According to DFT (r2SCAN), an O atom (bonded to 2 In and 2 Zn; 1.56 Å from the defect) at an O vacancy (charge +2; the missing O was bonded to 2 In and 2 Zn; nearest metals Zn at 2.1 Å, Zn at 2.3 Å, In at 2.4 Å, In at 2.4 Å and Zn at 2.8 Å) in amorphous In-Zn oxide (In:Zn = 1:2) (remark: not checked against measurements; a learned potential made the glass; includes a lasting rearrangement of the glass; without the cell's charged background, about 0.2 eV higher per unit of positive charge; with the core hole its sign may differ) has an O 1s binding energy shift in the initial-state approximation, relative to the O mean in the pristine film of 0.11 eV and an initial-state contribution to the O 1s binding energy shift, referenced to the same atom with no defect present of 0.25 eV.